- WNb$_3$C$_2$N$_2$ [P3m1, trigonal]: LDA computed VBM–CBM gap 0.00 eV
- GdF$_3$ [P6$_3$/mmc, hexagonal]: PBE0-1/3 computed VBM–CBM gap 11.61 eV; vs expt.: GdF3 (Pnma): band gap = 11.0 eV (film)
- AgKCl$_3$ [R$\bar{3}$c, rhombohedral], biaxially strained by +1.6% in the (0001) plane, cell otherwise fixed: PBEsol computed VBM–CBM gap 0.00 eV
- WV$_2$O$_8$ [Cmm2, orthorhombic], ε$_{biax}$ = -0.5% in the (001) plane: AM05 computed VBM–CBM gap 0.87 eV